First-principles data

T-phase (P42/nmc) HfO₂ (001) film with 6 layers of metal ions and vacuum on both sides, hkl in the 3.6 × 3.6 × 5.2 Å cell setting, 1 H₂O/25 Å² adsorbed on each face by HSE06 on r2SCAN+rVV10 geometries (remark: not checked against measurements; the film left that phase as it relaxed, and what it became depends on the search; sensitive to the arrangement of H; the k-mesh can miss a band edge) -> ionisation energy (mean of both faces) 7.83 eV, electron affinity (mean of both faces) 1.80 eV, calculated band gap (counting any surface states) 6.03 eV
a free-standing (111) film of 5 cation layers cut from polar orthorhombic (Pca21) Hf0.5Zr0.5O2, polar axis c, Hf and Zr in alternate planes, with 1 NH3 taken up on each face per 45 Å² cell by r2SCAN+rVV10 (remark: not checked against measurements; sensitive to the arrangement of H; the k-mesh can miss a band edge) -> ionisation energy (polarization's positive face) 4.27 eV, ionisation energy (polarization's negative face) 5.81 eV, electron affinity (polarization's positive face) 1.29 eV, electron affinity (polarization's negative face) 2.83 eV, calculated band gap (counting any surface states) 2.98 eV
a free-standing (010) film of 6 cation layers cut from monoclinic (P21/c) ZrO2, with 1 H2O taken up on each face per 27 Å² cell by r2SCAN+rVV10 (remark: the same calculation in HSE06 missed its lab check; sensitive to the arrangement of H; the k-mesh can miss a band edge) -> ionisation energy (from the bulk band edge, face with the higher vacuum level) 7.10 eV, ionisation energy (from the bulk band edge, face with the lower vacuum level) 6.84 eV